Simulation summary

Hf3Ti2In3 (P6_3/mcm, #193) was studied in r²SCAN, where its formation energy from the elements equals -0.22 eV/atom.

Within SevenNet-0 (machine-learned potential), HfZrTiTe6 (Cm, #8) (remark: doubtful: it includes the strain energy of another functional's geometry) is found to have a formation energy from the elements of -0.82 eV/atom.